DFT results

With r2SCAN meta-GGA, we obtain for an In atom (bonded to 5 O; 2.71 Å from the defect) at interstitial H (charge -1; as a hydroxyl; nearest metals Ga at 2.5 Å, In at 2.7 Å, Zn at 3.0 Å, In at 3.4 Å and In at 3.5 Å) in non-crystalline InGaZnO₄ formed by cooling at 270 kelvin per picosecond (remark: not checked against measurements; a learned potential made the glass; it may ionize in a larger cell; metals trap two of the electrons, and in HSE06 such forms are almost never as stable as charge +1; without the cell's charged background, about 0.2 eV higher per unit of positive charge; with the core hole its sign may differ) an initial-state contribution to the In 1s binding energy shift from the average over In atoms in the defect-free film of 0.15 eV and an initial-state In 1s core-level shift (CLS) from the same atom's binding energy in the pristine structure of 0.18 eV. With r2SCAN+rVV10, we obtain for the etch step (*O)SiF3 + HF(g) + HF(g) → *OH + HF(g) + SiF4(g) (HF breaking the last Si-O back bond, with a second HF as the proton's relay; once the site has reacted with 1 HF) on amorphous SiO₂ with a surface F coverage of 4.1 nm⁻² (initial d(Si-F) = 1.56, 1.57, 1.57 Å and d(Si-O) = 1.61 Å at the reacting Si, 1.61 Å bond broken, cell area 1.45 nm²) (remark: one edge is a state of the slab's back; one patch of a glass that a learned potential made; one site of one small amorphous model; the surface is metastable, as it has a lower form) a vacuum-referenced energy of the slab's lowest unoccupied state after reaction and desorption of any volatile product of -1.92 eV.